Calculated properties

formula  functional  remark  D(0 K) [eV]
the gas-phase dissociation MoO⁺ → Mo + O⁺  ωB97M-V//ωB97X-D3(BJ)  not checked against measurements; a ground state's spin is unsure  11.42
the gas-phase dissociation PbH4⁺ (in loosely held pieces) → PbH3⁺ + H  ωB97M-V//ωB97X-D3(BJ)  not checked against measurements  1.91
the gas-phase dissociation MoBr(CO)3⁺ → Mo(CO)3⁺ + Br  ωB97M-V//ωB97X-D3(BJ)  not checked against measurements  2.72
gas-phase dissociation Mo(NtBu)(OH)⁺ → Mo(NtBu) + OH⁺  ωB97M-V//ωB97X-D3(BJ)  not checked against measurements; a ground state's spin is unsure  11.01
gas-phase dissociation Hf(NMe2)(OEt)⁻ → Hf(OEt) + NMe2⁻  ωB97M-V//ωB97X-D3(BJ)  not checked against measurements; more diffuse functions might bind the anion more  3.37
gas-phase dissociation Al(O2CH)3⁺ (rearranged) → Al(O2CH)2 + O2CH⁺ (rearranged)  ωB97M-V//ωB97X-D3(BJ)  not checked against measurements  3.25
dissociation of Sn(OH)3⁺ into Sn(OH)2⁺ and OH in the gas phase  ωB97M-V//ωB97X-D3(BJ)  not checked against measurements  3.17
the gas-phase dissociation Mo(EtCp)(CO)2⁺ (rearranged) → Mo(EtCp)(CO) + CO⁺  ωB97M-V//ωB97X-D3(BJ)  not checked against measurements; a ground state's spin is unsure  9.60